formula & symmetry & functional & remark & enthalpy of mixing ΔH$_{mix}$ from the Pbam end members Cd$_2$SnO$_4$ and Cd$_2$SiO$_4$ [meV/atom] \\
\hline
Cd$_4$SnSiO$_8$ & No. 10 & PBE+D3 & doubtful: the cell and its end members may not have kept one structure & 25.05 \\